C14H13N3O3 (Cc)
functional: r2SCAN+rVV10
distance to the next valence band: 0.00 eV

Y3Pt2Al9 (Immm)
functional: DFT-r2SCAN
interband ε2 (3 eV): 16
interband ε2 (5 eV): 8.3

KTeOF3 (P42/n)
functional: DFT-r2SCAN
shear modulus: 12.8 GPa
Young's modulus: 32.9 GPa
Poisson ratio: 0.28
density: 3.97 g/cm³
hydrostatic bulk modulus: 25.3 GPa
universal anisotropy index: 0.45

BaMg2PtGa (I4mm)
functional: DFT-r2SCAN
states at Fermi level with spin-orbit coupling: 0.69 per eV per atom

LiAgGa2Se4 (I-4)
functional: DFT-r2SCAN
energy above hull: 0.0 meV/atom
cohesive energy: 3.33 eV/atom
density: 4.91 g/cm³

Y2At3 (C2/m)
functional: r2SCAN+rVV10
energy above hull: 18 meV/atom
density: 6.51 g/cm³
formation energy with spin-orbit coupling: -0.954 eV/atom

EuZrSe3 (Pnma)
functional: DFT-r2SCAN
mean interband ε2 from 800 to 2500 nm: 3.3

CrFeIr6 (P4/mmm), 193Ir Mössbauer spectrum
functional: DFT-r2SCAN
mean isomer shift against Ir metal: 0.51 mm/s